Simulation summary

Crystal  Case  Functional  Remark  Result
MoSi2(110)/wz-ZnO(0001)/MoSi2(110) stack in short circuit  8 cation monolayers, tetragonal MoSi2 electrodes strained to fit the film, abrupt interfaces, monodomain film  PBEsol on r2SCAN+rVV10 geometries  the same calculation in r2SCAN+rVV10 missed its lab check; the electrode is strained by up to 5.6%; carriers spilled into the film in r2SCAN+rVV10, so barriers and fields reflect a pinned band edge, not the interface; includes any change in the interface's bonding  ferroelectric modulation of the electron barrier height (polarisation away from minus towards the electrode) -0.70 eV
a shorted capacitor of polar (Pca21) Hf0.5Zr0.5O2 (111) between Pt(111) electrodes  6 cation planes thick, ordered alloy, fcc Pt strained to fit the film, abrupt single-domain model, polarization counted from cubic fluorite, with Si in place of all the outermost cations at its top interface, at the top electrode  LDA on r2SCAN+rVV10 geometries  the same calculation in r2SCAN+rVV10 missed its lab check; an electrode reconstructed; rough, as the potential in the film isn't linear; includes any change in the interface's bonding  ferroelectric modulation of the electron barrier height (polarisation away from minus towards the electrode) 1.61 eV
a shorted capacitor of wurtzite AlN (0001) on Pt(111) and under Ti-ended TiN(111)  8 cation planes thick, fcc Pt and rock-salt TiN strained to fit the film, abrupt single-domain model, at the top electrode  RPBE on r2SCAN+rVV10 geometries  the same calculation in r2SCAN+rVV10 missed its lab check; an electrode reconstructed; includes any change in the interface's bonding  ferroelectric modulation of the electron barrier height (polarisation away from minus towards the electrode) -0.37 eV
short-circuited Hf/wz-Ga0.67Sc0.33N/Hf heterostructure with all layers (0001)-oriented  single-domain film 8 cation planes thick, less abundant cation ordered in zigzag chains, hexagonal close-packed hafnium strained to match the film  LDA on r2SCAN+rVV10 geometries  the same calculation in r2SCAN+rVV10 missed its lab check; an interface reacted; rough, as the potential in the film isn't linear; includes any change in the interface's bonding  ferroelectric modulation of the electron barrier height (polarisation away from minus towards the electrode) -0.36 eV
shorted capacitor of tetragonal (P4mm) PbTiO3 (001) between Ru(0001) electrodes  11 cation planes thick, ending in TiO2, hcp Ru strained to fit the film, abrupt single-domain model  LDA on r2SCAN+rVV10 geometries  the same calculation in r2SCAN+rVV10 missed its lab check; a band edge is near the Fermi level in r2SCAN+rVV10, so carriers may spill into the film; electrons in the film probably pin an interface's barrier; includes any change in the interface's bonding  ferroelectric modulation of the electron barrier height (polarisation away from minus towards the electrode) 0.12 eV
shorted capacitor of polar (Pca21) Hf0.5Zr0.5O2 (001) on Ti-ended TiN(111) and under Pd(111)  8 cation planes thick, ordered alloy, rock-salt TiN and fcc Pd strained to fit the film, abrupt single-domain model, polarization counted from cubic fluorite, at the top electrode  r2SCAN+rVV10  this method missed its lab check; the top electrode is strained by up to 5.4%; includes any change in the interface's bonding  ferroelectric modulation of the electron barrier height (polarisation away from minus towards the electrode) -1.29 eV; effective screening length λ -0.103 Å
parallel-plate capacitor of wurtzite-type AlN(0001) with both Pt(111) plates grounded  8 cation planes thick, fcc Pt strained to fit the film, abrupt single-domain model, with 1/3 N removed and 1/3 O added for each outermost cation at its top interface, at the bottom electrode  PBEsol on r2SCAN+rVV10 geometries  the same calculation in r2SCAN+rVV10 missed its lab check; an electrode reconstructed; includes any change in the interface's bonding  ferroelectric modulation of the electron barrier height (polarisation away from minus towards the electrode) -0.02 eV
a shorted capacitor of polar (Pca21) ZrO2 (001) between Ti-ended TiN(111) electrodes  8 cation planes thick, rock-salt TiN strained to fit the film, abrupt single-domain model, polarization counted from cubic fluorite, with 1/2 H added for each outermost cation at its top interface, at the bottom electrode  PBEsol on r2SCAN+rVV10 geometries  the same calculation in r2SCAN+rVV10 missed its lab check; a band edge is near the Fermi level in r2SCAN+rVV10, so carriers may spill into the film; electrons in the film probably pin an interface's barrier; includes any change in the interface's bonding  ferroelectric modulation of the electron barrier height (polarisation away from minus towards the electrode) 0.51 eV
a shorted capacitor of wurtzite Al0.67Sc0.33N (0001) between Ti-ended TiN(111) electrodes  8 cation planes thick, ordered alloy with zigzag chains of the rarer cation, rock-salt TiN strained to fit the film, abrupt single-domain model, with Sc in place of all the outermost cations at its top interface, at the top electrode  RPBE on r2SCAN+rVV10 geometries  the same calculation in r2SCAN+rVV10 missed its lab check; the electrode is strained by up to 5.6%; carriers spilled into the film in r2SCAN+rVV10, so barriers and fields reflect a pinned band edge, not the interface; includes any change in the interface's bonding  ferroelectric modulation of the electron barrier height (polarisation away from minus towards the electrode) -1.85 eV
ferroelectric o-phase (Pca21) Hf0.5Zr0.5O2 (001) layer between two grounded O-terminated RuO2 (100) contacts  8 cation planes thick, ordered alloy, rutile RuO2 strained to fit the film, abrupt single-domain model, polarization counted from cubic fluorite, with 1/2 N added for each outermost cation at its top interface, at the bottom electrode  LDA on r2SCAN+rVV10 geometries  the same calculation in r2SCAN+rVV10 missed its lab check; sensitive to spin; includes any change in the interface's bonding  ferroelectric modulation of the electron barrier height (polarisation away from minus towards the electrode) 1.50 eV
HfN(110)/wz-AlN(0001)/HfN(110) stack in short circuit  single-domain film of 8 cation layers, sharp interfaces, rocksalt HfN electrodes strained to the film lattice  RPBE on r2SCAN+rVV10 geometries  the same calculation in r2SCAN+rVV10 missed its lab check; includes any change in the interface's bonding  ferroelectric modulation of the electron barrier height (polarisation away from minus towards the electrode) 1.02 eV
ferroelectric o-phase (Pca21) ZrO2 (001) layer between two grounded C-terminated TaC (111) contacts  tFE = 8 cation layers, B1-TaC strained to the FE lattice, abrupt monodomain model, P vs. cubic fluorite  PBEsol with a finer k-mesh on r2SCAN+rVV10 geometries  the same calculation in r2SCAN+rVV10 missed its lab check; an electrode reconstructed; includes any change in the interface's bonding  ferroelectric modulation of the electron barrier height (polarisation away from minus towards the electrode) -0.36 eV
a shorted capacitor of wurtzite ZnO (0001) between RuAl(110) electrodes  8 cation planes thick, CsCl-type RuAl strained to fit the film, abrupt single-domain model  r2SCAN+rVV10  this method missed its lab check; the electrode is strained by up to 6.2%; an electrode reconstructed; carriers spilled into the film in r2SCAN+rVV10, so barriers and fields reflect a pinned band edge, not the interface; includes any change in the interface's bonding  ferroelectric modulation of the electron barrier height (polarisation away from minus towards the electrode) -1.23 eV; effective screening length λ -0.060 Å
a shorted capacitor of polar (Pca21) HfO2 (001) between Ti-ended TiN(111) electrodes  8 cation planes thick, rock-salt TiN strained to fit the film, abrupt single-domain model, polarization counted from cubic fluorite, with 1/2 O added for each outermost cation at its top interface, at the top electrode  RPBE on r2SCAN+rVV10 geometries  the same calculation in r2SCAN+rVV10 missed its lab check; includes any change in the interface's bonding  ferroelectric modulation of the electron barrier height (polarisation away from minus towards the electrode) 0.08 eV
Pca2_1 Hf0.5Zr0.5O2(001) ferroelectric capacitor with RuAl(110) top and bottom electrodes in short circuit  8 cation planes thick, ordered alloy, CsCl-type RuAl strained to fit the film, abrupt single-domain model, polarization counted from cubic fluorite, with 1/2 O added and 1/2 H added for each outermost cation at its top interface, at the top electrode  r2SCAN+rVV10  this method missed its lab check; includes any change in the interface's bonding  ferroelectric modulation of the electron barrier height (polarisation away from minus towards the electrode) -0.22 eV; effective screening length λ -0.018 Å
short-circuited W(110)/Pca2_1-HfO2(001)/W(110) heterostructure  8 cation planes thick, bcc W strained to fit the film, abrupt single-domain model, polarization counted from cubic fluorite, with 1 O removed for each outermost cation at its top interface, at the top electrode  RPBE on r2SCAN+rVV10 geometries  the same calculation in r2SCAN+rVV10 missed its lab check; includes any change in the interface's bonding  ferroelectric modulation of the electron barrier height (polarisation away from minus towards the electrode) 0.92 eV
shorted capacitor of wurtzite Al0.67Sc0.33N (0001) on Pt(111) and under Au(111)  8 cation planes thick, ordered alloy with zigzag chains of the rarer cation, fcc Pt and fcc Au strained to fit the film, abrupt single-domain model, at the top electrode  r2SCAN+rVV10  this method missed its lab check; includes any change in the interface's bonding  ferroelectric modulation of the electron barrier height (polarisation away from minus towards the electrode) 0.86 eV; effective screening length λ 0.037 Å
MFM capacitor at 0 V (ferroelectric: tetragonal P4mm PbZr0.5Ti0.5O3 (001), both electrodes: Cu (001))  16 cation planes thick, ending in (Zr,Ti)O2 below and PbO above, ordered alloy, fcc Cu strained to fit the film, single domain, at the top electrode  PBEsol with a finer k-mesh on r2SCAN+rVV10 geometries  the same calculation in r2SCAN+rVV10 missed its lab check; an interface reacted; a band edge may be pinned at the Fermi level; includes any change in the interface's bonding  ferroelectric modulation of the electron barrier height (polarisation away from minus towards the electrode) 0.06 eV
metal-ferroelectric-metal stack of (111)-oriented Pca2_1 Hf0.5Zr0.5O2 and Ir(111) electrodes at zero bias  6 cation planes thick, ordered alloy, fcc Ir strained to fit the film, abrupt single-domain model, polarization counted from cubic fluorite, with 1 O removed for each outermost cation at its top interface, at the bottom electrode  PBEsol on r2SCAN+rVV10 geometries  the same calculation in r2SCAN+rVV10 missed its lab check; includes any change in the interface's bonding  ferroelectric modulation of the electron barrier height (polarisation away from minus towards the electrode) -0.17 eV
a shorted capacitor of wurtzite Al0.67Sc0.33N (0001) on Mo(110) and under Al(111)  8 cation planes thick, ordered alloy with zigzag chains of the rarer cation, bcc Mo and fcc Al strained to fit the film, abrupt single-domain model, at the bottom electrode  RPBE on r2SCAN+rVV10 geometries  the same calculation in r2SCAN+rVV10 missed its lab check; an electrode reconstructed; includes any change in the interface's bonding  ferroelectric modulation of the electron barrier height (polarisation away from minus towards the electrode) -0.42 eV
W(110)/Al0.67Sc0.33N(0001)/Pt(111) capacitor, listed top to bottom, with wurtzite Al0.67Sc0.33N, short-circuited  8 cation planes thick, ordered alloy with zigzag chains of the rarer cation, fcc Pt and bcc W strained to fit the film, abrupt single-domain model, at the bottom electrode  PBEsol on r2SCAN+rVV10 geometries  the same calculation in r2SCAN+rVV10 missed its lab check; an electrode reconstructed; includes any change in the interface's bonding  ferroelectric modulation of the electron barrier height (polarisation away from minus towards the electrode) -0.40 eV
shorted ferroelectric capacitor of (001)-oriented Hf0.5Zr0.5O2 (space group Pca2_1) with VO2-terminated SrVO3(001) electrodes  8 cation planes thick, ordered alloy, cubic perovskite SrVO3 strained to fit the film, abrupt single-domain model, polarization counted from cubic fluorite  r2SCAN+rVV10  this method missed its lab check; the electrode is strained by up to 6.8%; an electrode reconstructed; sensitive to spin; includes any change in the interface's bonding  ferroelectric modulation of the electron barrier height (polarisation away from minus towards the electrode) -0.34 eV; effective screening length λ -0.026 Å
slab of Pca2_1 Hf0.5Zr0.5O2(001) in contact on both sides with the Si face of short-circuited CoSi2(001) electrodes  8 cation planes thick, ordered alloy, fluorite-type CoSi2 strained to fit the film, abrupt single-domain model, polarization counted from cubic fluorite, with 1/2 H added for each outermost cation at its top interface, at the bottom electrode  r2SCAN+rVV10  this method missed its lab check; the electrode is strained by up to 5.1%; includes any change in the interface's bonding  ferroelectric modulation of the electron barrier height (polarisation away from minus towards the electrode) -0.06 eV; effective screening length λ -0.005 Å
ferroelectric o-phase (Pca21) HfO2 (001) layer between two grounded C-terminated TaC (111) contacts  8 cation planes thick, rock-salt TaC strained to fit the film, single domain, polarization counted from cubic fluorite  PBEsol with a finer k-mesh on r2SCAN+rVV10 geometries  the same calculation in r2SCAN+rVV10 missed its lab check; an electrode reconstructed; an interface reacted; includes any change in the interface's bonding  ferroelectric modulation of the electron barrier height (polarisation away from minus towards the electrode) -0.83 eV
(0001)-oriented wurtzite Ga0.67Sc0.33N between short-circuited rhodium-terminated RhAl(001) electrodes  8-cation-layer monodomain film, minority cations ordered in zigzag chains, sharp interfaces, CsCl-structure RhAl electrodes strained to the film lattice  PBEsol with a finer k-mesh on r2SCAN+rVV10 geometries  the same calculation in r2SCAN+rVV10 missed its lab check; includes any change in the interface's bonding  ferroelectric modulation of the electron barrier height (polarisation away from minus towards the electrode) 0.45 eV
parallel-plate capacitor of wurtzite-type Al0.67Sc0.33N(0001) with both Mo(110) plates grounded  8 cation planes thick, ordered alloy with zigzag chains of the rarer cation, at +1% biaxial strain, bcc Mo strained to fit the film, abrupt single-domain model  RPBE on r2SCAN+rVV10 geometries  the same calculation in r2SCAN+rVV10 missed its lab check; includes any change in the interface's bonding  ferroelectric modulation of the electron barrier height (polarisation away from minus towards the electrode) -0.30 eV
(0001)-oriented wurtzite AlN between short-circuited titanium-terminated TiN(111) electrodes  8 cation planes thick, rock-salt TiN strained to fit the film, abrupt single-domain model, with 1/3 N added for each outermost cation at its top interface, at the top electrode  LDA on r2SCAN+rVV10 geometries  the same calculation in r2SCAN+rVV10 missed its lab check; includes any change in the interface's bonding  ferroelectric modulation of the electron barrier height (polarisation away from minus towards the electrode) -0.05 eV
parallel-plate capacitor of wurtzite-type Al0.86B0.14N(0001) with both Cu(111) plates grounded  single-domain film of 8 cation layers, minority cations ordered in zigzag chains, sharp interfaces, fcc Cu electrodes strained to the film lattice  RPBE on r2SCAN+rVV10 geometries  the same calculation in r2SCAN+rVV10 missed its lab check; the electrode is strained by up to 6.1%; includes any change in the interface's bonding  ferroelectric modulation of the electron barrier height (polarisation away from minus towards the electrode) 0.56 eV